Calculated properties

formula & space group & system & functional & remark & result \\
\hline
TiB2 & P6/mmm & Co migration by the vacancy mechanism, on Ti's site, paired with a vacancy of Ti & DFT (r2SCAN) & - & Q_Bader(Co), lowest-energy state 0.68 e; magnetic moment of Co in the lowest-energy state 1.83 μB; ΔV_rel (ground state) -3.3 Å^3; nearest cobalt-boron separation in the lowest-energy state 2.33 Å; nearest cobalt-titanium separation in the lowest-energy state 2.98 Å \\
solution-phase reaction Si(OH)3(CH3) + NH2OH → CH4 + Si(OH)3(ONH2) (solvent: water) & - & undissociated molecules at 1 mol/L in pure water, no explicit solvent & DLPNO-CCSD(T)/CBS//B3LYP-D4 plus ωB97M-V/SMD solvation & checked against only a few measurements & reaction Gibbs energy ΔrG at 25 °C -87.3 kJ mol⁻¹ \\
clean Rh(111) surface & - & surface Rh atom (bonded to 9 Rh, and to Mo of the adsorbate; 0.1 Å above the adsorbate-free surface's top heavy atom; one of 3 alike) beside the adsorbed product of the step MoO2Cl* → MoO2* + Cl* (earlier: MoO2Cl2 dissociates at its bond to Cl), coverage 1.01 per nm² & r2SCAN on r2SCAN+rVV10 geometries & the product may have lower forms & net Bader charge of the rhodium atom in the ground state -0.26 e; Q_Bader of Rh (final state, incl. core-hole charge) -0.34 e; initial-state ΔBE(Rh 3d5/2) range across like atoms (max − min) 0.15 eV \\
Au & Fm-3m, No. 225 & vacancy-trapped oxygen & r2SCAN+rVV10 on rescaled r2SCAN geometries & not checked against measurements & base-10 logarithm of the number of vacancies per host atom needed to bind half of the oxygen atoms at 100 °C -7.5; base-10 logarithm of the number of vacancies per host atom needed to bind half of the oxygen atoms at 400 °C -4.6; base-10 logarithm of the number of vacancies per host atom needed to bind half of the oxygen atoms at 800 °C -3.2 \\
hydrolytic cleavage of Si(OSiH3)2(CH3)-OSiH3 (model cluster for low-k SiOCH) at its Si–O bond with the aid of H2SO4 in aqueous medium & - & 3 further explicit waters, etchant at 1 mol/L, its parts already together, associative path & PBE0-D3(BJ)/SMD//B3LYP-D4 & this method missed its lab check; the change with temperature is unreliable & decadic logarithm of the Eyring–Polanyi rate per bond in s⁻¹ at 80 °C with the pre-formed etchant complex at 1 mol dm⁻³ -2.1; decadic logarithm of the Eyring–Polanyi rate per bond in s⁻¹ at 160 °C with the pre-formed etchant complex at 1 mol dm⁻³ -1.1 \\
reaction Ru(CH2CHCHCH2)(PhEt)(g) + 12 (CH3)2NNH2(g) → Ru(s) + 12 CH3NCH2(g) + 12 HCN(g) + 20 H2(g) & - & PhEt: ethylbenzene & ωB97M-V with measured sublimation enthalpies & this method missed its lab check & 298 K reaction enthalpy 16.01 eV \\
the gas-phase dissociative ionization e⁻ + GaCl2(NH2) → GaCl2⁺ + NH2 + 2 e⁻ & - & - & r2SCAN-D4//ωB97X-D3(BJ) & not checked against measurements & thermochemical threshold Eth(0 K) 11.73 eV \\
amorphous indium gallium zinc oxide with an atomic ratio of In:Ga:Zn = 4:2:3 & - & Zn atom (bonded to 4 O; 3.76 Å from the defect) at interstitial H (charge +1; as a hydroxyl; nearest metals Ga at 2.4 Å, In at 2.7 Å, Ga at 2.8 Å, In at 2.8 Å and In at 2.8 Å) & DFT (r2SCAN) & not checked against measurements; a learned potential made the glass; without the cell's charged background, about 0.2 eV higher per unit of positive charge; with the core hole its sign may differ & Zn 1s binding energy shift without final-state effects, relative to the Zn average in the defect-free film 0.23 eV; initial-state chemical shift of the Zn 1s XPS binding energy from the same atom's defect-free value 0.04 eV \\
reaction Ni(tmeda)Cl2(g) + 2/3 Si3H8(g) → NiSi(s) + tmeda(g) + SiCl2(g) + 8/3 H2(g) & - & tmeda: tetramethylethylenediamine & CCSD(T) with measured sublimation enthalpies and rev-vdW-DF2's formation energy of the solid & - & 298 K reaction enthalpy -0.01 eV \\
rock-salt Zn0.67Mg0.33O with 2.08% Sn substitution and 2.08% compensating cation vacancies (both per cation site) & - & stress-free, one quasi-random Zn30Mg16SnO48 cell & DFT-LDA & not checked against measurements & lattice parameter a 4.203 Å \\
amorphous InGaZnO4 generated with a cooling rate of 270 K/ps & - & O atom (bonded to 2 In, 1 Ga and 1 Zn; 3.82 Å from the defect) at interstitial H (charge -1; as a hydroxyl; nearest metals Ga at 2.5 Å, Ga at 2.6 Å, Zn at 2.6 Å, In at 2.7 Å and Ga at 2.8 Å) & DFT (r2SCAN) & not checked against measurements; a learned potential made the glass; it may ionize in a larger cell; metals trap two of the electrons, and in HSE06 such forms are almost never as stable as charge +1; includes a lasting rearrangement of the glass; without the cell's charged background, about 0.2 eV higher per unit of positive charge; with the core hole its sign may differ & O 1s binding energy shift without final-state effects, relative to the O average in the defect-free film 0.57 eV; initial-state chemical shift of the O 1s XPS binding energy from the same atom's defect-free value 0.07 eV \\
amorphous indium gallium zinc oxide with an atomic ratio of In:Ga:Zn = 4:1:1 & - & Ga atom (bonded to 4 O at 1.80 to 1.90 Å), defect-free, quenched sample 4 & DFT (r2SCAN) & such values missed their lab check; a learned potential made the glass & ⁷¹Ga quadrupole coupling constant (C_Q) -18.9 MHz; quadrupolar asymmetry parameter ηQ 0.34 \\